DFT results

DFT (r2SCAN) predicts that chalcopyrite ZnSiAs2 in I-42d (temperature: 150) has a c-axis phonon thermal conductivity κ$_{ph}$ at T = 150 K (Boltzmann transport equation, r²SCAN meta-GGA) of 49.67 W/(m·K).